Calculated properties

SiH2Cl2* dissociation into SiH2Cl* and Cl* on Si-terminated TaSi2(10-12) with 7.9 preadsorbed Br atoms per nm², slab area 1.53 × 10⁻¹⁴ cm² per cell
functional: optB88-vdW//rev-vdW-DF2
remark: the same calculation in rev-vdW-DF2 missed its lab check on clean surfaces' barriers; the layer has a lower arrangement that the search missed; the surface itself rearranges; the layer rearranges into a higher form than its reference, and a lower one may exist; may include a further rebuilding of the surface; only an estimate, as no saddle converged; it binds differently on the clean surface
TS energy shift, covered minus clean surface, gas-referenced: 2.62 eV

amorphous phase of In-Ga-Zn-O with 2:1:3 cation stoichiometry, O atom (bonded to 1 In and 3 Zn at 1.93 to 2.17 Å), non-defective cell, melt-quench realization 4
functional: HSE06 on r2SCAN geometries
remark: such values missed their lab check; a learned potential made the glass
¹⁷O quadrupole coupling C_Q (eQV_zz/h): -1.28 MHz

amorphous indium zinc oxide with an atomic In:Zn ratio of 1:5, O atom (neighbours Zn at 1.97 Å (which has 4 O), Zn at 2.01 Å (4 O), Zn at 2.02 Å (3 O), Zn at 2.06 Å (5 O); 2.65 Å from the defect) at an O vacancy holding one H (charge -1; as H on metal; the missing O was bonded to 1 In and 3 Zn; nearest metals Zn at 1.8 Å, Zn at 2.0 Å, Zn at 2.2 Å, In at 2.7 Å and Zn at 3.0 Å)
functional: LAK on r2SCAN geometries
remark: such values missed their lab check; a learned potential made the glass; it may ionize in a larger cell; metals trap two of the electrons, and in HSE06 such forms are almost never as stable as charge +1; includes a lasting rearrangement of the glass
¹⁷O quadrupole coupling C_Q (eQV_zz/h): -2.10 MHz
quadrupolar asymmetry: 0.83

bilayer of BiTeBr (Br-Bi-Te from the bottom) on BiTeBr (Te-Bi-Br from the bottom) in AbC AcB stacking, stacking listed bottom to top, anions in uppercase
functional: HSE06-D3(BJ) on r2SCAN+rVV10 geometries
remark: not checked against measurements
electrostatic potential jump from the vacuum below to the vacuum above: -16.5 mV

inward diffusion of B at the Mo/Si-terminated tetragonal MoSi2(110) surface, 1.9 B atoms/nm², from its most stable site on the surface to that up to 2.15 Å deep
functional: rev-vdW-DF2 + harmonic transition-state theory
remark: not checked against measurements; the highest saddle may be that of a move along the surface; the saddle leads to a state with a displaced host atom
rate constant at 200 °C expressed as log₁₀(k/s⁻¹): 10.9
rate constant at 300 °C expressed as log₁₀(k/s⁻¹): 11.3
rate constant at 400 °C expressed as log₁₀(k/s⁻¹): 11.5

single Ge atom adsorbed on Mo(211)
functional: transition-state theory on r2SCAN+rVV10
remark: this method missed its lab check on barriers; the slab's magnetism may be an artefact
hopping rate per path in the second easiest direction at 25 °C: 1.3e-17 s⁻¹
hopping rate per path in the second easiest direction at 100 °C: 1e-11 s⁻¹
hopping rate per path in the second easiest direction at 250 °C: 5.4e-05 s⁻¹
hopping rate per path in the second easiest direction at 400 °C: 0.29 s⁻¹

wurtzite ZnO (P6_3mc), S-Li pair (S_O–Li_Zn), net charge 0, electron spin 1/2, roughly Cs local symmetry
functional: DD-PBE0 on HSE06 geometries
remark: this charge is never the stable one
summed spin population Σρ(Li): 0.03 electrons
summed spin population Σρ(O): 0.33 electrons
summed spin population Σρ(S): 0.59 electrons
summed spin population Σρ(Zn): 0.05 electrons

the gas-phase dissociative ionization e⁻ + SbCl2(NEt2) → SbCl2⁺ + NEt2 + 2 e⁻
functional: r2SCAN-D4//ωB97X-D3(BJ)
remark: not checked against measurements
thermodynamic threshold energy at 0 K: 10.48 eV

single Re atom on freestanding monolayer 1H-WS2 with an O_S substitutional defect in the upper face
functional: RPBE on r2SCAN+rVV10 geometries
remark: the same calculation in r2SCAN+rVV10 missed its lab check; a lower state that displaces an atom of the sheet isn't counted
E_sheet + E_free atom − E_sheet+atom at the most stable site: 1.53 eV
energy of the most strongly bound site measured from the adatom state on the pristine sheet: -1.09 eV

SiHCH2CHCH2(a) → CH2CHCH2(a) + SiH(a), CoSi2(110), Co/Si termination
functional: harmonic transition-state theory on r2SCAN+rVV10//rev-vdW-DF2
remark: the same calculation in rev-vdW-DF2 missed its lab check on barriers; the surface itself rearranges
log10(kf/s⁻¹) at 200 °C: 2.6
log10(kf/s⁻¹) at 300 °C: 4.7
log10(kf/s⁻¹) at 400 °C: 6.3

rhombohedral Bi2Se3, N incorporated on the Se sublattice (N_Se), 6c site, 3 bismuth neighbours, average distance 2.85 Å, chemical potentials fixed at the pure-element values
functional: rev-vdW-DF2 with HSE06 band edges
remark: not checked against measurements
formation energy ΔEf with the Fermi level at the center of the bandgap: 2.73 eV
energetically most favorable charge state, Fermi level halfway between VBM and CBM: -1 e

NH3-mediated hydrolytic rupture of the Si-H bond in Si(OSiH3)(SiH3)2-H (aq), a cluster model of the native oxide on Si, 3 added explicit waters, c(etchant) = 1 mol/L, along the associative path
functional: r2SCAN-D4/SMD//B3LYP-D4
remark: this method missed its lab check; the change with temperature is unreliable
decadic logarithm of the Eyring–Polanyi rate per bond in s⁻¹ at 80 °C with etchant at 1 mol dm⁻³: 4.2